compound	symmetry	theory	remark	highest phonon wavenumber at q = 0 (without LO–TO splitting) [cm⁻¹]
Ag₄LuO₈Y	I-4	SevenNet-l3i5 (machine-learned potential)	without LO-TO splitting	522